With r2SCAN meta-GGA, we obtain for the (103) surface of Ba3Cu2In2O5Se2 (space group I4/mmm) a surface energy of 0.74 J/m².
With r2SCAN meta-GGA, we obtain for a (3-2-12)-oriented surface of rhombohedral Y3Pt4 (space group R-3) a surface energy of 1.35 J/m².
Calculations on a (010)-oriented surface of orthorhombic CdGa2SiP4 (space group Pmn21) with r²SCAN+rVV10 yield a surface energy of 0.87 J/m².
With r2SCAN meta-GGA, we obtain for a (0001)-oriented surface of rhombohedral Ga2Al2C (space group R-3m) a surface energy of 1.26 J/m².
With r2SCAN meta-GGA, we obtain for a (010)-oriented surface of orthorhombic Pt3PbSb2 (space group Cmcm) a surface energy of 0.68 J/m².
Calculations on a (21-30)-oriented surface of hexagonal W5N6 (space group P63/mcm) with r²SCAN+rVV10 yield a surface energy of 3.36 J/m².
Calculations on the (120) surface of Cd2SnGeN4 (space group Pmn21) with r²SCAN+rVV10 yield a surface energy of 1.55 J/m².
Calculations on the (11-2) surface of Zr4CuAl7 (space group P2/m) with r2SCAN meta-GGA yield a surface energy of 1.92 J/m².